the reaction Ru(CH3)F4* + H* → RuF4* + CH4* on Ru(0001) by r²SCAN+rVV10//rev-vdW-DF2 (remark: the same calculation in rev-vdW-DF2 missed its lab check) → activation energy E$_{a}$ (reference: reactants adsorbed separately) 1.48 eV
single N-for-O substitution in an amorphous InGaZnO$_{4}$ model obtained by cooling at 3 K ps⁻¹, at an O site originally bonded to Ga at 1.85 Å, Zn at 1.97 Å, Zn at 2.14 Å, In at 2.21 Å by DFT (r2SCAN) (remark: a learned potential made the glass; not checked against measurements, and a related check on crystals missed; one site in one model; includes a lasting rearrangement of the glass) → transition level ε(1+/1−) measured from the VBM 0.54 eV